Calculated properties

Ca2MgAu2 (Immm) by BEEF-vdW → electronic density of states near the Fermi level (within about 0.2 eV) 0.537 states/eV per atom